Calculations on an O atom (neighbours Ga at 1.82 Å (which has 4 O), Zn at 1.95 Å (4 O), In at 2.12 Å (6 O); 3.06 Å from the defect) at an O vacancy holding one H (charge -1; as H on metal; the missing O was bonded to 1 In and 3 Ga; nearest metals Ga at 2.0 Å, Ga at 2.2 Å, Ga at 2.5 Å, In at 2.5 Å and In at 2.9 Å) in InGaZnO4 (amorphous) with HSE06 on r2SCAN geometries (remark: such values missed their lab check; a learned potential made the glass; metals trap two of the electrons, and in HSE06 such forms are almost never as stable as charge +1) yield a ¹⁷O quadrupole coupling C_Q (eQV_zz/h) of 4.14 MHz and a quadrupole asymmetry parameter η of 0.33.